{"compound": "bare monoclinic HfO2(-111)", "system": "surface Hf atom (bonded to 6 O, and to O of the adsorbate; 1.4 Å below the adsorbate-free surface's top heavy atom) beside intact adsorbed MoO2Cl2, coverage 0.76 per nm²", "method": "PBEsol ΔSCF on r²SCAN+rVV10 geometries", "remark": "its lab check passed, but had no case like this; its calibration, in a metal, may not carry over; less sure for a transition metal in a compound", "Hf 4f7/2 core ionization energy (relative to the vacuum level of the surface with no adsorbate, calibrated using one experimental peak) [eV]": 21.18}